At the HSE06 on r²SCAN geometries level, GaAlAs2 (P-4m2) with Te on 3.12% of the As sites (6.8×10²⁰ cm⁻³) (ordered alloy, periodic array of neutral dopants, at the undoped r2SCAN lattice, no spin-orbit coupling) (remark: not checked against measurements) shows an energy of the Γ valley above the CBM (undoped) of 0.051 eV, a conduction valley shift (EΓ − Ec)_doped − (EΓ − Ec)_undoped of -0.010 eV, an Ec(0.94 of Γ→M) − E_CBM in the undoped host of 0.254 eV and a doped-minus-undoped energy of the conduction valley at 0.94 of the way from Γ to M relative to the conduction band edge of -0.014 eV.